r²SCAN-D4//ωB97X-D3(BJ) predicts that the CFI₂⁻ + Br dissociation channel of electron attachment to an isolated CFBrI₂ molecule (remark: not checked against measurements) has a thermochemical threshold at 0 K of -0.17 eV.
B2GP-PLYP-D3(BJ)//ωB97X-D3(BJ) predicts that the gas-phase ion-pair formation e⁻ + GaMe3(CO) → GaMe2(CO)⁺ + CH3⁻ + e⁻ (remark: not checked against measurements) has a thermochemical threshold at 0 K of 8.84 eV.
B2GP-PLYP-D3(BJ)//ωB97X-D3(BJ) predicts that H⁺ fragment ion production via e⁻ + SiHClI₂ → SiClI₂ + H⁺ + 2e⁻ in the gas phase (remark: not checked against measurements) has a thermochemical threshold at 0 K of 17.10 eV.
B2GP-PLYP-D3(BJ)//ωB97X-D3(BJ) predicts that the ionizing electron–Cu(PH₃) collision yielding PH₃⁺ + Cu + 2e in the gas phase (remark: not checked against measurements) has a thermochemical threshold at 0 K of 10.18 eV.
ωB97M-V//ωB97X-D3(BJ) predicts that the gas-phase dissociative ionization e⁻ + Si(CH2Ph)Cl3 → Si(CH2Ph)Cl2⁺ (rearranged) + Cl + 2 e⁻ (remark: not checked against measurements) has a thermochemical threshold at 0 K of 11.49 eV.
ωB97M-V//ωB97X-D3(BJ) predicts that the gas-phase dissociative ionization e⁻ + TaF4(OSiMe3) → TaF3(OSiMe3)⁺ + F + 2 e⁻ (remark: not checked against measurements) has a thermochemical threshold at 0 K of 12.42 eV.
r²SCAN-D4//ωB97X-D3(BJ) predicts that the gas-phase dissociative electron attachment e⁻ + YMeCl2 → YCl2⁻ + CH3 (remark: not checked against measurements) has a thermochemical threshold at 0 K of 1.53 eV.
PBE0-D3(BJ)//ωB97X-D3(BJ) gives the gas-phase dissociative ionization e⁻ + BMe2(NMe2) → BMe(NMe2)⁺ + CH3 + 2 e⁻ (remark: not checked against measurements) a thermochemical threshold at 0 K of 9.94 eV.
r²SCAN-D4//ωB97X-D3(BJ) predicts that the gas-phase dissociative ionization e⁻ + Zr(OMe)4(CO) → Zr(OMe)4 + CO⁺ + 2 e⁻ (remark: not checked against measurements) has a thermochemical threshold at 0 K of 13.95 eV.
ωB97M-V//ωB97X-D3(BJ) gives ion-pair production in the gas phase (e + MoBr(CO) → CO⁺ + MoBr⁻ + e) (remark: not checked against measurements) a thermochemical threshold at 0 K of 14.28 eV.
ωB97M-V//ωB97X-D3(BJ) predicts that the gas-phase ion-pair formation e⁻ + GaH2(OSiMe3) → GaH(OSiMe3)⁺ (rearranged) + H⁻ + e⁻ (remark: not checked against measurements) has a thermochemical threshold at 0 K of 9.33 eV.
r²SCAN-D4//ωB97X-D3(BJ) gives the gas-phase dissociative ionization e⁻ + ZrCl4(thf) → ZrCl4⁺ + THF + 2 e⁻ (thf: tetrahydrofuran) (remark: not checked against measurements) a thermochemical threshold at 0 K of 11.97 eV.
CCSD(T)//ωB97X-D3(BJ) gives the gas-phase dissociative electron attachment e⁻ + MgH(iPr) → MgH⁻ + iPr (remark: not checked against measurements) a thermochemical threshold at 0 K of 1.36 eV.
CCSD(T)//ωB97X-D3(BJ) gives the gas-phase dissociative ionization e⁻ + SiH2(OEt)2 → SiH(OEt)2⁺ + H + 2 e⁻ (remark: not checked against measurements) a thermochemical threshold at 0 K of 10.21 eV.
ωB97M-V//ωB97X-D3(BJ) gives the gas-phase ion-pair formation e⁻ + InMe2(SiMe3) → InMe2⁻ + SiMe3⁺ + e⁻ (remark: not checked against measurements) a thermochemical threshold at 0 K of 7.53 eV.
r²SCAN-D4//ωB97X-D3(BJ) predicts that the gas-phase dissociative electron attachment e⁻ + Si(iBu)F2 → SiF2 + iBu⁻ (remark: not checked against measurements) has a thermochemical threshold at 0 K of 1.87 eV.